DFT results

At the Stillinger-Weber (force field) level, Hg₃ZnTe₄ (Pc, monoclinic) shows a B0 of 45 GPa. At the SevenNet-0 (machine-learned potential) level, CuCdGaS₃ (Cm, monoclinic) shows a volume of 21.3 Å3/atom. At the DFT (r2SCAN) level, W₃Se₄ (P6₃/m, hexagonal) (keeping the Nb₃Se₄ lattice) shows a mean distance to the closest neighbouring atom of 2.560 Å and a ⟨dNN⟩ (W site, 8-fold coordination) of 2.692 Å. According to DFT (r2SCAN), WAl₅ (R32, rhombohedral) (+2% biaxial strain in (10-10), no Poisson relaxation) has a theoretical band gap of 0.00 eV. According to DFT (PBEsol), Fr3Na2AgSbP (R3m) has a directionally averaged hole effective mass (harmonic mean) of 0.960 m₀. According to TM, Fe3Al (Fm-3m) (-3.6% uniaxial strain along [111]) has a net spin moment of 1.48 μB/atom. As measured, unstrained Fe3Al (Fm-3m) has a saturation moment per atom of 1.3 μB. According to hybrid DFT (HSE06), cadmium(II) selenide (I-43m, cubic) (keeping the HgSe lattice) has a theoretical smallest direct gap of 1.892 eV and an optical transition energy (median) of 5.610 eV. As measured, unstrained CdSe (P63mc) has a band gap of 1.74 eV (300 K). At the DFT (LDA) level, InBAs₂ (P3m1, trigonal) (keeping the InBP₂ lattice) shows a DOS within ~0.2 eV of EF of 0.181 states/eV per atom. According to DFT (PBEsol), In₄N₂AsSb (P-4m2, tetragonal) has a volume of 22.4 Å3/atom. At the DFT (PBEsol) level, BeCd₅S₂Te₄ (P3m1, trigonal) shows a calculated density of 5.481 g/cc, a mean distance to the closest neighbouring atom of 2.562 Å, a unit-cell parameter a of 4.323 Å, a c-axis lattice parameter of 21.44 Å and a mean first-shell distance at the Be site of 2.076 Å. At the mTASK level, C6H6F8O6 (C2/c) (at 3 GPa) shows a theoretical smallest direct gap of 6.152 eV. According to DFT (LDA), tongbaite (trichromium dicarbide) (at a pressure of 1.5 GPa) has a DOS within ~0.4 eV of EF of 0.697 states/eV per atom. According to DFT (r2SCAN), CrV₃P₄ (Pm, monoclinic) (-2% biaxial strain parallel to (001)) has a largest P–ligand distance in the first coordination shell of 2.672 Å and a (001) out-of-plane strain of 1.279 %. According to DFT (PBEsol), Ag₃InAl₂Se₆ (I-4, tetragonal) has a volume of 25.1 Å3/atom. According to MACE-MPA-0 (machine-learned potential), Ti₃MoCo₂Si₃ (Amm2, orthorhombic) has a GH of 85.92 GPa, a Young's modulus (Voigt–Reuss–Hill average) of 222.8 GPa, a ν_VRH of 0.296, an aggregate compressional wave velocity VP of 7.050 km s⁻¹, a shear sound speed (polycrystalline) of 3.793 km s⁻¹ and a Debye temperature from elastic constants of 527.6 K. According to hybrid DFT (HSE06), MgFeO₂ (Pmmm, orthorhombic) has a net spin moment of 0.00 μB/atom.